Simulation summary

- SnGe3C4 [Pm, no. 6], substitutional Ga impurity at the Ge site (site 1 of 3), sublattice concentration 1/12: GGA-PBE lattice constant a 5.774 Å, lattice constant b 3.335 Å, lattice constant c 6.028 Å, mean distance from the doped site to its 3 nearest neighbours 2.061 Å, change in volume per atom 0.187 %
- MnCoAs [P4/nmm]: GGA-PBEsol lattice constant a 3.583 Å, lattice constant c 5.899 Å, density 8.279 g/cm³, mean distance to the nearest neighbour 2.364 Å, shortest distance between two atoms 2.340 Å
- GaAl2PSb2 [Cm]: r²SCAN lattice constant a 13.89 Å, lattice constant b 4.187 Å, lattice constant c 5.920 Å, density 4.244 g/cm³, mean distance to the nearest neighbour 2.474 Å, mean distance from Sb to its 4 nearest neighbours 2.648 Å
- RuWO5 [Amm2], F substituting for O (next to 2 Ru and 1 W), 20% F: GGA-PBEsol lattice constant a 3.708 Å, lattice constant b 4.041 Å, lattice constant c 12.36 Å, mean distance from the doped site to its 3 nearest neighbours 2.097 Å, change in volume per atom 3.396 %
- LiAgF4 [P2_1/c, no. 14]: GGA-PBEsol lattice constant a 5.377 Å, lattice constant b 7.389 Å, lattice constant c 9.021 Å, density 3.945 g/cm³, mean distance to the nearest neighbour 1.913 Å, β of the conventional cell 116.3 °
- NbW2MoSe8 [P3m1, no. 156], substitutional Sb impurity at the W site (site 2 of 2), sublattice concentration 1/8: r2SCAN+D3(BJ) lattice constant a 3.382 Å, lattice constant c 25.81 Å, mean distance from the doped site to its 6 nearest neighbours 2.661 Å, change in volume per atom 2.114 %
- BiSbSe2Te, substitutional I impurity at the Se site (next to 1 Bi and 2 Sb) in a sheet, sublattice concentration 1/8: LDA lattice constant a 4.224 Å, lattice constant b 7.233 Å, height between the outermost atoms 7.364 Å, mean distance from the doped site to its 3 nearest neighbours 3.168 Å, change in area per atom 4.549 %
- Pb3S2Se [P-3m1]: GGA-PBEsol lattice constant a 4.215 Å, lattice constant c 10.33 Å
- WAl5 [P6322]: GGA-PBE lattice constant a 4.910 Å, lattice constant c 8.888 Å
- In5AlP6 [P-4m2, no. 115], substitutional Ga impurity at the Al site, sublattice concentration 1/4: GGA-PBEsol lattice constant a 4.108 Å, lattice constant c 17.41 Å, mean distance from the doped site to its 4 nearest neighbours 2.406 Å, change in volume per atom -0.007 %
- ZrSSe [P6_3mc, no. 186], substitutional Sb impurity at the S site, sublattice concentration 1/8: r2SCAN+D3(BJ) lattice constant a 3.692 Å, lattice constant c 12.38 Å, mean distance from the doped site to its 3 nearest neighbours 2.856 Å, change in volume per atom 1.222 %
- GaAl5N6 [Cm, no. 8]: GGA-PBE lattice constant a 11.49 Å, lattice constant b 3.143 Å, lattice constant c 7.431 Å, β of the conventional cell 104.7 °